formula & space group & system & functional & remark & result \\
\hline
Rh2 Si1 & Pnma & Rh randomly substituted for Si, c = 6.2/100 per lattice site, or 19% relative to Si sites only & DFT (PBEsol) & the perfect host distorts too & mass density 10.5 g/cm3; volumetric strain with respect to the ideal crystal with an equal number of sites (error bar of at least 0.5 percentage points) 1.2 % \\
beta-Si$_{3}$N$_{4}$ & - & silicon on the nitrogen site neighboring interstitial hydrogen ($\mathrm{Si_{N}}$–$\mathrm{H_{i}}$), charge +1, spin 1/2, on the N site with 3 Si at a mean 1.74 Å, about Cs symmetry, nucleus: Si with 4 N at 1.68 to 1.97 Å and 1 Si at 2.36 Å, 2.36 Å from the atom with the most spin & r2SCAN on HSE06 geometries & this charge is never the stable one & site spin magnetisation (Voronoi-cell integration) 0.124 electrons \\
reaction W(N(CH3)2)* + H* → W* + HN(CH3)2* on W(110) & - & - & rev-vdW-DF2 & this method missed its lab check; the saddle is only one stage's, and another may be higher; DFT didn't follow the whole path & reaction barrier referenced to the separately adsorbed reactants 1.22 eV \\
HCHO(ads) on surface-fluorinated monoclinic-phase HfO$_{2}$(-111) with 18.3 F per 100 Å² & - & molecular adsorption, coverage 0.76 nm⁻² & r2SCAN+rVV10 & the surface is metastable, as it has a lower form; a bond of the surface opens & Q$_{Bader}$(adsorbate), net 0.08 e; vacuum level shift upon adsorption -0.60 eV \\
4H-SiC & - & interstitial iron ($\mathrm{Fe_{i}}$), 4H polytype, neutral defect with 2 unpaired electrons & DFT (PBEsol) & from a small supercell, whose images affect the defect strongly; rough, as its distortion may be an artifact of one k-point & Fe–Si distance (3rd nearest Si atom) 2.26 Å; Fe–Si bond-stretching force constant k (3rd closest Si atom) 7.3 eV/Å²; distance between Fe and its 4th closest Si neighbour 2.28 Å; spring constant along the line from iron to the 4th closest silicon atom 4.3 eV/Å²; d(Fe–Si) for the 5th–6th nearest Si atoms 2.31 Å; k$_{stretch}$(Fe–Si) for the 5th–6th nearest Si 4.8 eV/Å² \\
Ga1 N1 & - & lithium incorporated on the gallium sublattice neighboring silicon incorporated on the gallium sublattice ($\mathrm{Li_{Ga}}$–$\mathrm{Si_{Ga}}$), charge -1, Cs symmetry, local vibrational mode: the 4th highest of 5 found about its light atoms, in a phonon gap & r2SCAN meta-GGA & further local modes may be missing & polar angle θ of the displacement relative to c (defect Si) 68 degrees \\
Si & - & substitutional yttrium ($\mathrm{Y_{Si}}$), ground-state structure at each charge state q & HSE06 hybrid DFT & - & change in defect formation energy at -1.5% volumetric strain under hydrostatic deformation, charge state 0 97 meV; change in defect formation energy at +1.5% volumetric strain under hydrostatic deformation, charge state 0 -112 meV; formation energy relative to the unstrained crystal at -2% biaxial strain in the (001) plane, most stable orientation, defect charge 0 56 meV; formation energy relative to the unstrained crystal at +2% biaxial strain in the (001) plane, most stable orientation, defect charge 0 -300 meV; ΔE$_{form}$ (-1% strain, uniaxial stress ∥ [110], q = 0, most stable orientation) 16 meV; ΔE$_{form}$ (+1% strain, uniaxial stress ∥ [110], q = 0, most stable orientation) -86 meV \\
Al,Ge-codoped polar orthorhombic (Pca2_1) Hf$_{0.5}$Zr$_{0.5}$O$_{2}$ with Al on 6.25% and Ge on 3.12% of the cation sites and compensating vacancies on 1.56% of the O sites & - & σ = 0, single SQS configuration, Zr$_{15}$Hf$_{14}$Al$_{2}$GeO$_{63}$ & HSE06 hybrid DFT & not checked against measurements; the polar phase is strongly distorted & computed energy gap (counting any defect levels) 5.27 eV \\